Task: estimate the LAK on r2SCAN geometries result for an In atom (bonded to 6 O; 3.35 Å from the defect) at an O vacancy holding two H (charge 0; as two H on metals; the missing O was bonded to 2 In, 1 Ga and 1 Zn; nearest metals Ga at 1.7 Å, Zn at 2.0 Å, In at 2.2 Å, In at 2.6 Å and Zn at 3.3 Å) in a-InGaZnO4 (cooling rate 3 K/ps) (remark: such values missed their lab check, which had only other elements; a learned potential made the glass).
Answer: quadrupole coupling C_Q of ¹¹⁵In 360 MHz